1. TbSn3Bi5 (P2/m, monoclinic): r²SCAN+rVV10 formation energy -0.20 eV per atom
2. Ba3MoS6 (P1, triclinic): r2SCAN volume 28.7 Å³ per atom
3. Tl9BiTe6 (I4/m, tetragonal): r²SCAN+rVV10 volume 32.4 Å³ per atom
4. TiNb3Be2B6 (P6/mmm, hexagonal): r2SCAN density 6.00 g/cm³, energy above competing phases 7 meV/atom, cohesive energy 6.56 eV/atom, states at Fermi level 0.19 per eV per atom
5. ScRuSn2 (Cmcm, orthorhombic): r2SCAN magnetic moment 0.00 μB per atom
6. RbLi(NO3)2 (I-42d, tetragonal): derived from DFT (r²SCAN) band gap of the r2SCAN run from which G0W0 starts 3.88 eV
7. Rb3TlI4 (R-3m, rhombohedral): r²SCAN+rVV10 shear modulus 6 GPa, Young's modulus 16 GPa
8. FeO (P21/c): r2SCAN shear modulus 40 GPa, Young's modulus 111 GPa; vs experimental value: FeO (wüstite, Fm-3m): shear modulus 47 GPa (298 K, polycrystalline average)